Calculated properties

amorphous SiO2 surface bearing 4.1 OH groups per nm², reaction O-H* + MoCl5 → O-MoCl4* + HCl at a full inhibitor layer of tris(dimethylamino)(methyl)silane (bound by SiMe(NMe2)3 + H* → SiC5H15N2* + C2H7N; 1.4 per nm²), 1.45 nm² cell, gas at 10 Pa
functional: transition-state theory on rev-vdW-DF2//r2SCAN+rVV10
remark: not checked against measurements; from a constrained structure, not a true saddle; one patch of a glass that a learned potential made; the adsorbed precursor is ionized, so this holds only at about one per cell; the slab has a lower form; with estimated vibrations
log10(r_net / s⁻¹) per site at 250 °C, competing reactions neglected: -0.9
log10(r_net / s⁻¹) per site at 400 °C, competing reactions neglected: -0.8
log10(r_net / s⁻¹) per site at 550 °C, competing reactions neglected: -0.7